compound, symmetry, case, theory, remark, result
In3Al2Sb5, Cm, "neutral In-on-Sb antisite (site 3 of 3), 30-atom cell, from the pure elements", vdW-DF-cx, doubtful: it includes the strain energy of another functional's geometry, ΔEf 1.67 eV
TiRh3, #221, "Pb substituting for Ti, 1 in 8", r2SCAN, -, substitutional energy 2.86 eV
Ga, -, "slab cut parallel to the (010) plane, about 12 Å thick", HSE06, -, vacuum work function 4.38 eV
Bi2Si3O9, #176, -, MACE-MPA-0 (machine-learned potential), -, enthalpy of formation -2.44 eV/atom
La2PtPd, -, "slab cut parallel to the (11-20) plane, about 8 Å thick ({110} on the underlying cubic axes), with Lu for the outermost La", HSEsol, -, vacuum work function 3.74 eV
Zr5TiN6, #164, "neutral O interstitial, 36-atom cell, from the pure elements", PBEsol, -, ΔEf -0.21 eV
Sn2HfF8, -, "neutral Sn monovacancy in a sheet, 33-atom cell, from the pure elements", HSE06, doubtful, ΔEf 2.65 eV
HfTi3Ge2Si6, #5, "neutral Si monovacancy (next to 4 Ge, 1 Hf, 5 Si and 4 Ti), 36-atom cell", r2SCAN, -, average DOS within approximately ±0.4 eV of the Fermi level 0.402 states/eV per atom
Pb2GeBr6, #162, -, GW (G0W0@HSE06), -, calculated electronic band gap 3.54 eV
VW2, I4/mmm, "(001) surface, 4.6 Å film", PBEsol+DMFT, -, largest local d moment surviving at long times in the paramagnet 0.096 Bohr magnetons; largest instantaneous d-shell magnetic moment 1.712 Bohr magnetons; quasiparticle mass renormalisation 1.034
YAl4Sn, #216, -, optB88-vdW, -, average DOS within approximately ±0.4 eV of the Fermi level 0.584 states/eV per atom
Cu4Al3, #148, "neutral H interstitial, 28-atom cell", mBEEF, -, average DOS within approximately ±0.4 eV of the Fermi level 0.215 states/eV per atom